Simulation summary

We ran HSE06 on monoclinic N3Na2Np in C2/m, no. 12 and found that its calculated band gap is 2.05 eV.
When monoclinic Br6NpSc in C2/m, no. 12 is calculated with r2SCAN+rVV10, the energy of formation is -1.87 eV/atom.
We ran r²SCAN on Pt2HfSi in Cmcm and found that its absorption of a small sphere in water (400 to 700 nm) is 8.9 μm²/μm³ and its absorption of a small sphere in water (700 to 1350 nm) is 4.6 μm²/μm³.
We ran r2SCAN+rVV10 on triclinic C12H12Br4CuN2 in P-1, no. 2 and found that its bulk over shear modulus is 2.05, its longitudinal sound speed is 2.74 km/s, its transverse sound speed is 1.49 km/s, its mean sound speed is 1.66 km/s, its Debye temperature is 215 K and its minimum lattice thermal conductivity is 0.60 W/(m K).